First-principles data

compound	space group	method	mean spins by Hirshfeld partitioning (Fe) [μB]
AgFe2Hf3	#123	DFT (r2SCAN)	1.30